Computed values

Q: What does DFT-PBE give for hexagonal TaNbCN (space group P-6) (uniaxial [0001] strain of +2%, laterally clamped)?
A: The mean distance to the closest neighbouring atom is 2.116 Å, the d_min(C–first shell) is 2.118 Å and the distance from C to its farthest first-shell neighbor is 2.191 Å.

Q: What does DFT-PBE give for Co2Ni2GeSi3 (space group Pm) (-1.5% biaxial strain in the (001) plane, other dimensions held)?
A: The mean distance to the closest neighbouring atom is 2.278 Å, the d_min(Ge–first shell) is 2.332 Å and the distance from Ge to its farthest first-shell neighbor is 2.600 Å.

Q: What does DFT-PBE give for 19H-SiC (space group P3m1) (+2.4% biaxial strain in the (0001) plane, other dimensions held)?
A: The mean distance to the closest neighbouring atom is 1.911 Å, the d_min(Si–first shell) is 1.908 Å and the distance from Si to its farthest first-shell neighbor is 1.933 Å.

Q: What does DFT-r2SCAN give for orthorhombic cadmium germanium arsenide (space group Aem2) ((100) in-plane biaxial strain of +1.6%, no out-of-plane cell relaxation)?
A: The mean distance to the closest neighbouring atom is 2.489 Å, the d_min(Cd–first shell) is 2.623 Å and the distance from Cd to its farthest first-shell neighbor is 2.714 Å.